DD-r²SCAN gives Mg replacing Si complexed with B replacing Si in quartz (silica) (P3₂21) (global-minimum configuration found for each charge state) (remark: not checked against measurements) a relaxation volume at charge -2, Fermi level at the top of the valence band of 5.6 Å³ and a relaxation volume ΔV_rel of the -2 charge state, Fermi energy at the conduction band edge of -35.7 Å³.
PBEsol on r²SCAN geometries gives Pd replacing Si in tungsten disilicide (I4/mmm) (chemical-potential range limited by precipitation of the pure elements or by vacancies forming spontaneously, without other compounds as competing phases) (remark: not checked against measurements; may not be converged with the cell's size) a defect formation energy of dissolved Pd, W-rich chemical potentials, bulk Pd reference of 1.17 eV and a defect formation energy of dissolved Pd, Si-rich chemical potentials, bulk Pd reference of 1.84 eV.
r²SCAN+rVV10 predicts that the band of the skeletal bend at C bonded to two C, Co and N (mixed with the skeletal bend at CH bonded to two C and Co; the 2nd highest in wavenumber of 3 such; one mode per cell) at the reacting site after the step aniline → NHPh* + H* (aniline dissociates at a bond to H) on clean (0001) surface of cobalt (0.8 nm² surface cell) (remark: the product may have lower forms) has a contrib. of named motion to band of 26 %.
harmonic transition-state theory on rev-vdW-DF2 predicts that the reaction CH2CHCH* → CHCHCH* + H* on Al-terminated Ni2Al3(10-11) (remark: this method missed its lab check on barriers) has a log10(kf/s⁻¹) at 200 °C of 3.0, a log10(kf/s⁻¹) at 300 °C of 4.8, a log10(kf/s⁻¹) at 400 °C of 6.1 and a log10 of the reverse rate coefficient in s⁻¹ per surface site at 300 °C, for unit coverages of the reacting species of 1.5.
harmonic transition-state theory on RPBE//rev-vdW-DF2 predicts that the reaction Ru(chd)(CO)* → Ru(CO)* + chd* on Ru(101̄5) (chd: 1,3-cyclohexadiene) (remark: an adsorbate's ring lies on the surface, and has nearly left its metal) has a log10(kf/s⁻¹) at 200 °C of 7.7, a log10(kf/s⁻¹) at 300 °C of 8.8 and a log10(kf/s⁻¹) at 400 °C of 9.6.
r²SCAN ΔSCF gives an In atom (neighbours O at 2.04, 2.08, 2.10 and 2.12 Å; nearest metal Zn at 3.16 Å; 3.95 Å from the defect) at an O vacancy (charge +2; the missing O was bonded to 3 Ga; nearest metals Ga at 1.6 Å, Ga at 2.1 Å, Ga at 2.7 Å, Ga at 2.7 Å and In at 3.2 Å) in a-InGaZnO₄ obtained at a quenching rate of 3 K ps⁻¹ (remark: not checked against measurements; a learned potential made the glass; includes a lasting rearrangement of the glass; without the cell's charged background, about 0.2 eV higher per unit of positive charge) an In 3d core-level binding energy shift relative to the In average in the defect-free film of 0.30 eV.
PBEsol on HSE06 geometries gives Si on Hf's site next to W on Hf's site in monoclinic HfO2 (P21/c) (charge -2, spin 1, about C1 symmetry, nucleus: Hf with 7 O at 2.07 to 2.22 Å, 3.16 Å from the atom with the most spin) (remark: may be spin-contaminated) a local spin population from Voronoi analysis of 0.007 electrons.
r2SCAN meta-GGA gives the polar Pca2₁ phase of Hf₀.₅Zr₀.₅O₂ with 6.25 cat.% Lu and compensating vacancies on 1.56% of O sites (uniform switching through the tetragonal structure, (111) film, ε_biax = +2%, one quasirandom Hf₁₅Zr₁₅Lu₂O₆₃ cell) (remark: not checked against measurements) a barrier height for polarization switching of 30.7 meV per formula unit, an energy difference between the reversed and initial states at fixed dopant positions of 6.9 meV per formula unit and a Ps along c (ΔP/2) of 41.8 μC/cm2.
PBEsol on r²SCAN geometries gives Ag replacing Os in AlOs (Pm3̄m) (remark: not checked against measurements) a heat of solution of silver (references: bulk Ag and bulk Os) of 0.36 eV.
HSE06 ΔSCF on r²SCAN+rVV10 geometries gives a B atom (in B2H6; bonded to 3 H, and to N of the surface) of reacted B2H6 (rearranged) on AlN(101̄0) (clean surface) (surface coverage 1.08 nm⁻²) (remark: not checked against measurements; other products may be lower) a ΔBE(B 1s) vs. B bonded to 4 H and B in B₂H₆(g) of -1.90 eV.
G0W0@ωB97X-D3(BJ)//ωB97X-D3(BJ) predicts that gaseous Se(NH2)(OiPr) (name: amido(isopropoxo)selenium) has a BE of occupied level 13 (levels counted from the highest, degeneracies grouped) of 17.3 eV and a BE of occupied level 14 (levels counted from the highest, degeneracies grouped) of 19.2 eV.
r²SCAN molecular dynamics gives one impact of a neutral 5 eV H atom on WS₂ (monolayer) (incidence angle 0°, b = 0.49 Å from the topmost S and b = 1.42 Å from W 1.6 Å below the top, T_slab = 0 K, depth below the uppermost host atom, negative above) (remark: one trajectory, not a mean) a depth coordinate of the projectile at time 0.3 fs of -2.96 Å, a depth coordinate of the projectile at time 2.3 fs of -2.33 Å, a depth coordinate of the projectile at time 4.3 fs of -1.70 Å, a depth coordinate of the projectile at time 6.4 fs of -1.07 Å, a depth coordinate of the projectile at time 7.8 fs of -0.78 Å and a depth coordinate of the projectile at time 9.2 fs of -0.82 Å.
r2SCAN meta-GGA gives an O atom (bonded to 3 In and 1 Ga; 2.71 Å from the defect) at an O vacancy holding one H (charge -1; as H on metal; the missing O was bonded to 2 In and 1 Ga; nearest metals Ga at 1.6 Å, In at 1.9 Å, In at 2.4 Å, In at 3.1 Å and Ga at 3.1 Å) in amorphous In-Ga oxide (In:Ga = 2:1) (remark: not checked against measurements; a learned potential made the glass; metals trap two of the electrons, and in HSE06 such forms are almost never as stable as charge +1; without the cell's charged background, about 0.2 eV higher per unit of positive charge; with the core hole its sign may differ) an initial-state O 1s core-level shift (CLS) from the mean O binding energy in the defect-free film of 0.26 eV and an initial-state contribution to the O 1s binding energy shift, referenced to the same atom with no defect present of 0.09 eV.
HSE06 hybrid DFT gives Fe replacing Y in YAG garnet (remark: this method missed its lab check on levels) an emission FWHM at room temperature for electron capture in charge state 0 of 0.70 eV.
HSE06 on r²SCAN geometries predicts that a Ga atom (bonded to 4 O; 3.29 Å from the defect) at interstitial H (charge +1; as a hydroxyl; nearest metals Zn at 2.5 Å, Ga at 2.5 Å, Zn at 2.6 Å, Zn at 2.9 Å and Zn at 3.1 Å) in amorphous Ga-Zn oxide (Ga:Zn = 1:2) (remark: such values missed their lab check; a learned potential made the glass; the sign means little, as η is near 1) has a ⁷¹Ga C_Q of 5.7 MHz.
TASK on r²SCAN geometries gives heavily doped Si (Fd-3m) with Cd substituting for 0.781% of the host atoms (3.9×10²⁰ cm⁻³) (periodically doped with neutral impurities, r2SCAN cell parameters from before doping, excluding SOC) (remark: not checked against measurements; its carriers are neither clearly free nor bound; the valence band edge is ill-defined) a theoretical average position of the spin-majority impurity-derived gap band with respect to the valence band top of 0.09 eV, a theoretical E_bottom(in-gap impurity band, majority spin) − EV of 0.02 eV, a theoretical majority-spin in-gap impurity band maximum above the valence band edge of 0.25 eV, an in-gap impurity band filling (majority spin) of 90 %, a Cd site-projected character of the majority-spin impurity band (IB) within the bandgap of 14 % and a combined contribution of the sites adjacent to the Cd dopant to the spin-majority defect band in the gap of 22 %.